Compound; Symmetry; Theory; ΔHf [eV per atom]
trigonal CuScTeS; #156; r2SCAN+rVV10; -1.16
KGdMo2O8; Pbcn; r²SCAN; -2.62
rhombohedral Mn4Co3; #148; r²SCAN; -0.15
MgGa2Te2Se2; C2; r2SCAN+rVV10; -0.74